First-principles data

Task: estimate the DFT (r2SCAN) result for zinc-blende ZnO (+2.4% uniaxial strain along [001]).
Answer: ΔE vs. the undeformed cell 1.267 meV atom⁻¹ and uniaxial stress (tension positive) 1.506 GPa

Q: What does DFT (r2SCAN) give for β-cristobalite silica in I-42d (+1.6% biaxial strain in the (001) plane)?
A: The ΔE vs. the undeformed cell is 0.442 meV atom⁻¹ and the mean in-plane stress σ∥ (positive = tensile) is 0.653 GPa.

Q: What does r²SCAN+D4 give for SiC (silicon carbide) in P42/mnm (-1% uniaxial strain along [100])?
A: The ΔE vs. the undeformed cell is 1.221 meV atom⁻¹ and the uniaxial stress (tension positive) is -3.413 GPa.

Q: What does DFT (PBEsol) give for BaCaMgTe3 in Cmcm (+1.5% biaxial strain in the (100) plane)?
A: The ΔE vs. the undeformed cell is 2.006 meV atom⁻¹ and the mean in-plane stress σ∥ (positive = tensile) is 0.632 GPa.

Q: What does SevenNet-l3i5 (machine-learned potential) give for Cr2InB2 in Cmmm (+3% uniaxial strain along [010])?
A: The ΔE vs. the undeformed cell is 3.325 meV atom⁻¹ and the uniaxial stress (tension positive) is 3.177 GPa.

Task: estimate the PET-MAD-S 1.6 (machine-learned potential) result for W (tungsten) (+2.25% uniaxial strain along [110]).
Answer: ΔE vs. the undeformed cell 7.473 meV atom⁻¹ and uniaxial stress (tension positive) 6.779 GPa

Q: What does DFT (PBEsol) give for ordered Ga0.75Al0.25As0.5Sb0.5 in R3m (+2% uniaxial strain along [1-100])?
A: The ΔE vs. the undeformed cell is 2.374 meV atom⁻¹ and the uniaxial stress (tension positive) is 1.585 GPa.

Q: What does DFT (PBEsol) give for ordered Sc0.5Al0.5N in P4/mmm (+2.4% biaxial strain in the (001) plane)?
A: The ΔE vs. the undeformed cell is 14.74 meV atom⁻¹ and the mean in-plane stress σ∥ (positive = tensile) is 9.540 GPa.

Task: estimate the DFT (PBEsol) result for ZrSiC2 in P63mc (-0.75% biaxial strain in the (0001) plane).
Answer: ΔE vs. the undeformed cell 1.662 meV atom⁻¹ and mean in-plane stress σ∥ (positive = tensile) -2.547 GPa

Q: What does PET-MAD-S 1.6 (machine-learned potential) give for GaAl2P3 in Imm2 (+3% biaxial strain in the (001) plane)?
A: The ΔE vs. the undeformed cell is 13.53 meV atom⁻¹ and the mean in-plane stress σ∥ (positive = tensile) is 3.443 GPa.

Q: What does DFT (PBEsol) give for InMoO4F in C2/m (-1.5% uniaxial strain along [001])?
A: The ΔE vs. the undeformed cell is 0.152 meV atom⁻¹ and the uniaxial stress (tension positive) is -0.166 GPa.

Q: What does r²SCAN+SOC give for LaBrClI in Pm (+3.38% shear strain between [100] and [010])?
A: The ΔE vs. the undeformed cell is 2.434 meV atom⁻¹ and the tangential stress is 0.712 GPa.

Task: estimate the r²SCAN+rVV10+SOC result for SnCd4Se5 in I-4 (+3% biaxial strain in the (001) plane).
Answer: ΔE vs. the undeformed cell 4.255 meV atom⁻¹ and mean in-plane stress σ∥ (positive = tensile) 0.728 GPa

Task: estimate the r²SCAN+SOC result for Hf4PtPd in P4/mmm (+2.4% uniaxial strain along [001], other dimensions held) (remark: doubtful).
Answer: ΔE vs. the undeformed cell 5.629 meV atom⁻¹

Task: estimate the DFT (r2SCAN) result for monoclinic gallium(III) oxide (-2.4% biaxial strain in the (100) plane).
Answer: ΔE vs. the undeformed cell 10.15 meV atom⁻¹ and mean in-plane stress σ∥ (positive = tensile) -6.556 GPa

Task: estimate the DFT (PBEsol) result for Cs2H2FCl3 in Fmm2 (-1.2% uniaxial strain along [100]).
Answer: ΔE vs. the undeformed cell 0.176 meV atom⁻¹ and uniaxial stress (tension positive) -0.172 GPa